First-principles data

O vacancy near the interface of SiO2 on 4H-SiC, polar (0001)/(000-1) faces, 0.4 Å into the amorphous SiO2 from interface 2, the C face, (000-1), of 4H-SiC against SiO2, total charge 0, reaction: Si-C + H2 → Si-H + H-C
functional: r²SCAN+rVV10
remark: one path at one site in one model; not checked against measurements
forward barrier: 0.79 eV
reverse barrier: 2.68 eV
reaction energy (final less initial state): -1.89 eV

a regular O atom near the interface of HfO2/SiO2 on Si(001), 1.0 Å into the amorphous SiO2 from interface 1, the upper (001) face of Si against SiO2, total charge +1, reaction: H in a bond of the channel → H on the interface's O
functional: HSE06 hybrid DFT
remark: one path at one site in one model; the reactants have a lower arrangement; not checked against measurements
forward barrier: 1.27 eV
reaction energy (final less initial state): 0.02 eV

an O vacancy near the interface of amorphous HfO2 on amorphous InGaZnO4, 1.0 Å into the amorphous InGaZnO4 from interface 1, total charge 0, reaction: the O vacancy + H2 → 2 H on its cations
functional: HSE06 hybrid DFT
remark: one path at one site in one model; an end point may not be fully relaxed; not checked against measurements
forward barrier: 0.96 eV
reverse barrier: 0.55 eV
reaction energy (final less initial state): 0.42 eV

threefold-coordinated Ga with a dangling bond, bonded to two As and one O, near the interface of Al2O3 on the cation-terminated In0.5Ga0.5As(001) surface, 0.5 Å into the In0.5Ga0.5As from interface 2, the lower cation-terminated (001) face of In0.5Ga0.5As against Al2O3, total charge 0, reaction: Ga-H → H in one of that atom's back bonds
functional: RPBE
remark: one path at one site in one model; the bonds that change differ from those named; not checked against measurements
forward barrier: 1.38 eV
reverse barrier: 0.90 eV
reaction energy (final less initial state): 0.48 eV